Relaxed structures from a DFT study of interstitial Co at the 90° Shockley partial in Si (Fd-3m)

They can include metastable forms and reference structures, such as a clean host or a free molecule. Learned potentials proposed many of the starting structures, and made any amorphous part.

The defect in the dipole's cell (CoSi576, charge +1), relaxed in r2SCAN:
577
Lattice="18.8433 -18.9121 -0.0004 21.0148 18.9121 -0.0003 0 0 15.3992" pbc="T T T"
Si 16.459 -12.983 0.045
Si 23.083 -12.992 0.045
Si 18.674 -12.2 0.039
Si 25.258 -12.162 0.038
Si 11.932 -9.841 0.03
Si 14.171 -9.042 -0.002
Si 9.705 -5.785 0.046
Si 31.751 -2.829 0.027
Si 30.756 3.391 0.043
Si 30.726 5.807 0.033
Si 32.957 6.674 0.043
Si 26.257 9.058 0.003
Si 28.495 9.86 0.031
Si 15.164 12.175 0.027
Si 21.752 12.212 0.035
Si 17.339 13.004 0.034
Si 23.968 12.998 0.046
Si 21.008 -16.151 0.099
Si 16.562 -15.342 0.084
Si 7.474 -6.653 0.05
Si 9.694 -3.369 0.067
Si 5.064 -2.748 0.106
Si 35.364 2.771 0.094
Si 8.648 2.895 0.129
Si 4.342 3.567 0.101
Si 17.232 15.356 0.082
Si 23.867 15.358 0.088
Si 19.412 16.166 0.092
Si 31.471 -0.522 0.248
Si 37.95 -0.389 0.185
Si 2.482 0.404 0.188
Si 35.693 0.415 0.233
Si 4.738 -0.393 0.258
Si 9.091 0.618 0.532
Si 11.361 0.628 1.425
Si 28.783 -0.621 1.657
Si 15.745 -0.395 1.694
Si 24.659 0.41 1.727
Si 26.385 -3.628 1.817
Si 13.147 -3.471 1.825
Si 19.893 -3.543 1.833
Si 28.593 -2.942 1.827
Si 15.448 -2.739 1.822
Si 22.127 -2.738 1.829
Si 22.401 -0.388 1.772
Si 18.007 0.397 1.76
Si 18.287 2.746 1.818
Si 24.976 2.753 1.831
Si 11.778 2.909 1.785
Si 27.281 3.478 1.832
Si 13.993 3.594 1.804
Si 20.523 3.551 1.833
Si 14.055 5.932 1.844
Si 21.939 -9.853 1.92
Si 15.293 -9.835 1.928
Si 28.516 -9.805 1.871
Si 17.525 -9.054 1.918
Si 24.134 -9.053 1.912
Si 30.74 -6.816 1.89
Si 17.555 -6.691 1.877
Si 24.143 -6.713 1.874
Si 26.347 -5.956 1.859
Si 32.896 -5.957 1.943
Si 13.084 -5.851 1.879
Si 19.788 -5.902 1.872
Si 20.632 5.911 1.869
Si 27.344 5.862 1.884
Si 16.259 6.705 1.865
Si 22.865 6.701 1.88
Si 9.685 6.791 1.862
Si 16.28 9.05 1.902
Si 22.899 9.064 1.917
Si 11.903 9.784 1.873
Si 25.13 9.847 1.931
Si 18.476 9.855 1.914
Si 17.696 -16.14 2.017
Si 19.893 -15.35 2.016
Si 13.091 -13.008 1.976
Si 19.785 -12.995 1.97
Si 15.319 -12.205 1.963
Si 21.982 -12.204 1.964
Si 10.815 -9.021 1.956
Si 10.826 -6.617 1.959
Si 6.318 -5.885 1.98
Si 32.785 -3.616 1.995
Si 6.243 -3.513 2.018
Si 34.941 -2.751 1.994
Si 8.465 -2.648 2.028
Si 31.95 2.689 2.014
Si 5.439 2.767 2.036
Si 34.181 3.533 2.007
Si 7.568 3.656 2.041
Si 7.506 5.987 1.97
Si 29.601 6.631 1.953
Si 29.611 9.037 1.956
Si 18.438 12.21 1.953
Si 25.106 12.218 1.966
Si 20.636 13.003 1.964
Si 20.527 15.359 2.007
Si 22.727 16.152 2.02
Si 1.412 -0.4 2.106
Si 34.543 -0.413 2.138
Si 39.019 0.414 2.099
Si 5.806 0.42 2.207
Si 32.202 0.333 2.295
Si 8.086 -0.311 2.391
Si 12.377 -0.304 3.42
Si 25.682 -0.411 3.646
Si 14.671 0.406 3.594
Si 27.948 0.359 3.603
Si 25.408 -2.759 3.744
Si 12.024 -2.645 3.741
Si 19.079 -0.399 3.693
Si 21.333 0.411 3.704
Si 15 2.749 3.721
Si 17.222 3.54 3.746
Si 10.775 3.756 3.735
Si 18.634 -9.843 3.848
Si 25.222 -9.83 3.842
Si 20.849 -9.053 3.84
Si 27.42 -9.058 3.799
Si 14.169 -9.044 3.849
Si 14.196 -6.664 3.809
Si 20.875 -6.695 3.802
Si 27.416 -6.739 3.787
Si 29.635 -6.063 3.789
Si 16.451 -5.9 3.797
Si 23.089 -5.896 3.796
Si 29.644 -3.758 3.762
Si 16.549 -3.538 3.753
Si 23.185 -3.54 3.759
Si 18.811 -2.75 3.755
Si 28.389 2.693 3.773
Si 21.61 2.761 3.755
Si 23.873 3.55 3.762
Si 17.325 5.897 3.784
Si 23.973 5.913 3.801
Si 10.78 6.061 3.776
Si 13.001 6.732 3.776
Si 19.54 6.7 3.798
Si 26.228 6.675 3.815
Si 13.003 9.051 3.8
Si 19.571 9.059 3.834
Si 15.192 9.846 3.825
Si 21.786 9.851 3.847
Si 21.009 -16.152 3.948
Si 16.552 -15.348 3.932
Si 16.453 -12.988 3.894
Si 23.083 -12.994 3.895
Si 18.67 -12.203 3.888
Si 25.256 -12.163 3.889
Si 11.929 -9.843 3.881
Si 7.475 -6.654 3.899
Si 9.705 -5.785 3.896
Si 9.695 -3.37 3.917
Si 35.352 2.762 3.941
Si 30.728 3.396 3.916
Si 30.717 5.809 3.895
Si 32.95 6.671 3.897
Si 26.257 9.057 3.851
Si 28.495 9.859 3.881
Si 15.156 12.185 3.866
Si 21.753 12.211 3.883
Si 17.332 13.008 3.878
Si 23.968 12.997 3.895
Si 17.21 15.36 3.919
Si 23.868 15.357 3.936
Si 19.396 16.164 3.927
Si 31.757 -2.87 3.964
Si 5.065 -2.749 3.955
Si 37.912 -0.394 4.005
Si 2.485 0.403 4.035
Si 35.634 0.399 4.05
Si 8.649 2.895 3.978
Si 4.342 3.566 3.95
Si 4.741 -0.393 4.107
Si 31.279 -0.598 4.342
Si 9.094 0.618 4.382
Si 11.362 0.629 5.274
Si 29.054 -0.636 5.362
Si 15.746 -0.395 5.545
Si 22.398 -0.388 5.629
Si 18.009 0.397 5.613
Si 24.652 0.41 5.6
Si 11.778 2.91 5.635
Si 28.519 -9.803 5.721
Si 30.734 -6.794 5.721
Si 17.556 -6.691 5.728
Si 24.156 -6.701 5.725
Si 13.084 -5.851 5.729
Si 19.788 -5.901 5.723
Si 26.361 -5.935 5.707
Si 26.417 -3.598 5.677
Si 13.148 -3.471 5.674
Si 19.895 -3.542 5.685
Si 28.631 -2.919 5.663
Si 15.448 -2.739 5.672
Si 22.13 -2.737 5.682
Si 18.289 2.746 5.668
Si 24.969 2.756 5.686
Si 27.267 3.499 5.707
Si 13.993 3.594 5.655
Si 20.525 3.551 5.684
Si 14.055 5.932 5.696
Si 20.633 5.91 5.719
Si 27.337 5.875 5.744
Si 16.258 6.707 5.711
Si 22.866 6.7 5.732
Si 9.687 6.794 5.713
Si 16.279 9.053 5.745
Si 11.902 9.803 5.72
Si 13.093 -13.01 5.826
Si 19.785 -12.994 5.818
Si 15.32 -12.205 5.813
Si 21.983 -12.201 5.813
Si 15.294 -9.835 5.778
Si 21.943 -9.848 5.77
Si 17.525 -9.053 5.768
Si 10.814 -9.02 5.807
Si 24.139 -9.044 5.762
Si 10.826 -6.616 5.809
Si 32.91 -5.978 5.803
Si 6.318 -5.886 5.829
Si 7.508 5.989 5.82
Si 29.596 6.638 5.811
Si 29.61 9.041 5.809
Si 22.899 9.063 5.767
Si 25.131 9.844 5.782
Si 18.475 9.856 5.76
Si 18.436 12.211 5.798
Si 25.107 12.216 5.815
Si 20.635 13.004 5.81
Si 20.522 15.36 5.847
Si 17.694 -16.141 5.862
Si 19.892 -15.35 5.863
Si 32.852 -3.646 5.866
Si 6.243 -3.514 5.867
Si 34.981 -2.755 5.866
Si 8.464 -2.649 5.877
Si 1.4 -0.401 5.941
Si 39 0.408 5.925
Si 31.96 2.67 5.868
Si 5.44 2.767 5.885
Si 34.183 3.531 5.857
Si 7.569 3.658 5.891
Si 22.722 16.151 5.861
Si 34.609 -0.409 6.022
Si 5.811 0.421 6.054
Si 8.089 -0.311 6.24
Si 32.327 0.328 6.191
Si 12.375 -0.303 7.27
Si 28.052 0.317 7.35
Si 14.67 0.406 7.444
Si 19.084 -0.398 7.548
Si 25.758 -0.398 7.484
Si 27.42 -9.054 7.647
Si 27.421 -6.735 7.633
Si 29.64 -6.059 7.635
Si 16.451 -5.899 7.647
Si 23.096 -5.888 7.645
Si 29.648 -3.756 7.61
Si 16.55 -3.537 7.603
Si 23.2 -3.531 7.61
Si 18.811 -2.749 7.605
Si 25.422 -2.741 7.594
Si 12.024 -2.644 7.591
Si 21.34 0.41 7.564
Si 15 2.749 7.571
Si 28.405 2.662 7.613
Si 21.611 2.762 7.609
Si 17.222 3.542 7.595
Si 23.872 3.549 7.62
Si 10.775 3.756 7.586
Si 17.325 5.899 7.632
Si 10.78 6.061 7.626
Si 12.999 6.739 7.625
Si 19.54 6.7 7.646
Si 13.001 9.06 7.647
Si 16.46 -12.984 7.743
Si 23.083 -12.993 7.744
Si 18.675 -12.199 7.737
Si 25.256 -12.161 7.738
Si 11.931 -9.842 7.73
Si 18.639 -9.839 7.697
Si 25.224 -9.828 7.691
Si 14.17 -9.043 7.698
Si 20.853 -9.048 7.69
Si 14.197 -6.663 7.659
Si 20.882 -6.69 7.652
Si 9.704 -5.784 7.746
Si 30.722 5.806 7.744
Si 23.972 5.912 7.655
Si 26.227 6.677 7.676
Si 32.953 6.672 7.746
Si 19.57 9.059 7.682
Si 26.256 9.058 7.707
Si 15.199 9.833 7.677
Si 21.786 9.851 7.695
Si 28.494 9.862 7.733
Si 15.17 12.166 7.717
Si 21.752 12.211 7.731
Si 17.342 13.001 7.731
Si 23.967 12.997 7.743
Si 21.009 -16.152 7.794
Si 16.562 -15.343 7.781
Si 7.473 -6.652 7.75
Si 9.694 -3.369 7.767
Si 31.774 -2.886 7.803
Si 5.062 -2.749 7.802
Si 35.366 2.766 7.79
Si 8.649 2.896 7.828
Si 30.734 3.392 7.76
Si 4.342 3.567 7.798
Si 17.247 15.353 7.776
Si 23.864 15.357 7.782
Si 19.421 16.163 7.784
Si 4.739 -0.393 7.949
Si 37.954 -0.391 7.864
Si 2.484 0.403 7.871
Si 35.701 0.41 7.91
Si 31.336 -0.608 8.194
Si 9.091 0.617 8.233
Si 11.36 0.628 9.124
Si 29.094 -0.615 9.199
Si 15.745 -0.395 9.395
Si 24.703 0.403 9.441
Si 26.437 -3.586 9.524
Si 13.147 -3.47 9.524
Si 19.898 -3.538 9.534
Si 28.652 -2.896 9.513
Si 15.447 -2.739 9.521
Si 22.134 -2.733 9.528
Si 22.432 -0.386 9.479
Si 18.007 0.398 9.462
Si 18.287 2.748 9.518
Si 24.983 2.75 9.537
Si 11.778 2.909 9.484
Si 13.992 3.595 9.503
Si 20.524 3.552 9.536
Si 14.055 5.933 9.543
Si 15.297 -9.831 9.627
Si 21.948 -9.843 9.619
Si 28.519 -9.8 9.569
Si 17.529 -9.05 9.617
Si 24.143 -9.038 9.611
Si 30.738 -6.786 9.57
Si 17.559 -6.687 9.577
Si 24.163 -6.694 9.574
Si 32.921 -5.99 9.648
Si 13.084 -5.85 9.578
Si 19.792 -5.897 9.571
Si 26.368 -5.924 9.552
Si 27.286 3.471 9.554
Si 20.631 5.911 9.57
Si 27.346 5.857 9.595
Si 16.26 6.703 9.563
Si 22.865 6.7 9.583
Si 9.686 6.796 9.562
Si 16.282 9.047 9.599
Si 22.897 9.064 9.618
Si 11.902 9.809 9.571
Si 25.129 9.848 9.634
Si 18.478 9.853 9.612
Si 18.443 12.206 9.649
Si 17.705 -16.137 9.711
Si 19.9 -15.345 9.712
Si 13.1 -13.004 9.674
Si 19.791 -12.99 9.667
Si 15.326 -12.2 9.662
Si 21.988 -12.197 9.662
Si 10.815 -9.019 9.656
Si 10.826 -6.615 9.659
Si 6.315 -5.884 9.68
Si 32.878 -3.662 9.695
Si 6.24 -3.512 9.716
Si 35 -2.757 9.709
Si 8.462 -2.648 9.727
Si 31.975 2.674 9.709
Si 5.438 2.767 9.734
Si 34.194 3.538 9.704
Si 7.567 3.658 9.74
Si 7.508 5.99 9.669
Si 29.6 6.636 9.658
Si 29.611 9.04 9.657
Si 25.104 12.219 9.666
Si 20.64 13.002 9.662
Si 20.534 15.357 9.704
Si 22.732 16.151 9.716
Si 1.428 -0.399 9.791
Si 39.046 0.417 9.772
Si 34.657 -0.406 9.858
Si 5.801 0.42 9.904
Si 32.39 0.338 10.013
Si 8.082 -0.311 10.09
Si 12.374 -0.304 11.119
Si 25.788 -0.401 11.348
Si 28.107 0.283 11.255
Si 14.668 0.406 11.293
Si 25.418 -2.737 11.435
Si 12.023 -2.645 11.441
Si 19.087 -0.397 11.393
Si 21.346 0.409 11.402
Si 14.999 2.749 11.42
Si 17.221 3.542 11.446
Si 10.774 3.756 11.435
Si 18.641 -9.836 11.547
Si 25.227 -9.824 11.54
Si 14.172 -9.041 11.547
Si 20.856 -9.046 11.539
Si 27.424 -9.047 11.496
Si 14.198 -6.661 11.507
Si 20.884 -6.688 11.501
Si 27.427 -6.725 11.48
Si 29.643 -6.037 11.484
Si 16.452 -5.898 11.496
Si 23.098 -5.886 11.493
Si 29.682 -3.726 11.457
Si 16.55 -3.536 11.452
Si 23.198 -3.53 11.456
Si 18.811 -2.748 11.453
Si 28.422 2.646 11.475
Si 21.614 2.761 11.457
Si 23.878 3.545 11.466
Si 17.324 5.898 11.485
Si 23.974 5.909 11.504
Si 10.78 6.06 11.474
Si 12.999 6.736 11.473
Si 19.539 6.701 11.498
Si 26.23 6.671 11.52
Si 13.004 9.056 11.492
Si 19.571 9.059 11.534
Si 15.2 9.831 11.529
Si 21.785 9.852 11.547
Si 21.009 -16.15 11.647
Si 16.572 -15.337 11.629
Si 16.466 -12.978 11.592
Si 23.084 -12.991 11.594
Si 18.68 -12.195 11.587
Si 25.257 -12.159 11.588
Si 11.933 -9.839 11.579
Si 7.473 -6.652 11.6
Si 9.704 -5.784 11.595
Si 9.693 -3.369 11.616
Si 31.818 -2.882 11.623
Si 35.38 2.773 11.635
Si 30.746 3.395 11.601
Si 4.342 3.568 11.649
Si 30.728 5.809 11.589
Si 32.958 6.676 11.594
Si 26.257 9.055 11.554
Si 28.494 9.862 11.581
Si 15.175 12.164 11.567
Si 21.752 12.212 11.585
Si 17.347 12.999 11.58
Si 23.967 12.999 11.596
Si 17.245 15.35 11.628
Si 23.867 15.359 11.638
Si 19.423 16.162 11.636
Si 5.064 -2.748 11.656
Si 37.995 -0.388 11.7
Si 2.48 0.404 11.735
Si 35.765 0.422 11.729
Si 8.647 2.895 11.677
Si 4.737 -0.392 11.807
Si 31.445 -0.594 11.995
Si 9.089 0.617 12.081
Si 11.359 0.628 12.974
Si 29.258 -0.661 13.066
Si 15.745 -0.395 13.242
Si 22.42 -0.388 13.325
Si 18.007 0.397 13.308
Si 24.687 0.4 13.28
Si 11.776 2.909 13.334
Si 28.52 -9.802 13.416
Si 30.745 -6.796 13.403
Si 17.559 -6.686 13.426
Si 24.158 -6.698 13.424
Si 13.084 -5.851 13.428
Si 19.791 -5.898 13.42
Si 26.364 -5.927 13.399
Si 26.407 -3.589 13.37
Si 13.147 -3.471 13.374
Si 19.895 -3.54 13.382
Si 28.623 -2.93 13.361
Si 15.448 -2.739 13.37
Si 22.13 -2.735 13.375
Si 18.288 2.746 13.367
Si 24.984 2.747 13.388
Si 27.289 3.472 13.4
Si 13.992 3.594 13.353
Si 20.524 3.552 13.383
Si 14.055 5.932 13.393
Si 20.632 5.911 13.419
Si 27.345 5.858 13.442
Si 16.259 6.705 13.415
Si 22.865 6.701 13.431
Si 9.687 6.794 13.411
Si 11.904 9.799 13.416
Si 13.111 -12.99 13.522
Si 19.788 -12.992 13.519
Si 15.334 -12.192 13.511
Si 21.986 -12.199 13.513
Si 15.301 -9.825 13.477
Si 21.945 -9.845 13.469
Si 10.815 -9.02 13.505
Si 17.531 -9.047 13.467
Si 24.142 -9.041 13.46
Si 10.826 -6.616 13.508
Si 32.923 -5.989 13.497
Si 6.317 -5.885 13.53
Si 32.855 -3.661 13.541
Si 32.004 2.702 13.54
Si 7.508 5.989 13.518
Si 29.6 6.636 13.502
Si 16.28 9.05 13.453
Si 29.611 9.04 13.505
Si 22.898 9.064 13.468
Si 25.13 9.847 13.481
Si 18.477 9.855 13.464
Si 18.44 12.209 13.504
Si 25.106 12.218 13.516
Si 20.637 13.005 13.515
Si 17.698 -16.138 13.566
Si 19.896 -15.348 13.564
Si 6.242 -3.513 13.568
Si 34.991 -2.759 13.56
Si 8.464 -2.648 13.578
Si 39.018 0.413 13.646
Si 5.439 2.768 13.585
Si 34.214 3.558 13.55
Si 7.568 3.658 13.59
Si 20.529 15.361 13.559
Si 22.728 16.153 13.57
Si 1.411 -0.398 13.656
Si 34.749 -0.398 13.671
Si 5.805 0.421 13.756
Si 32.539 0.391 13.768
Si 8.085 -0.311 13.941
Si 12.375 -0.304 14.969
Si 28.038 0.299 15.038
Si 14.669 0.406 15.142
Co 29.561 -1.553 15.214
Si 19.081 -0.398 15.24
Si 25.741 -0.413 15.197
Si 21.336 0.41 15.248
Si 27.424 -9.058 15.345
Si 20.877 -6.693 15.35
Si 27.408 -6.735 15.33
Si 29.653 -6.122 15.344
Si 16.451 -5.899 15.346
Si 23.09 -5.894 15.343
Si 29.611 -3.834 15.31
Si 16.549 -3.537 15.302
Si 23.183 -3.538 15.305
Si 25.402 -2.752 15.291
Si 18.81 -2.749 15.303
Si 12.024 -2.645 15.29
Si 28.434 2.645 15.312
Si 14.999 2.749 15.27
Si 21.611 2.761 15.305
Si 17.221 3.541 15.295
Si 23.873 3.549 15.311
Si 10.774 3.756 15.285
Si 17.325 5.897 15.335
Si 10.78 6.061 15.324
Si 13 6.735 15.323
Si 19.539 6.7 15.347
Si 13.003 9.055 15.343
Si 18.637 -9.84 15.397
Si 25.223 -9.827 15.39
Si 20.851 -9.051 15.389
Si 14.197 -6.663 15.358
Si 23.973 5.912 15.351
Si 26.228 6.676 15.365
Si 19.571 9.059 15.384
Si 15.196 9.839 15.383
Si 21.785 9.851 15.396
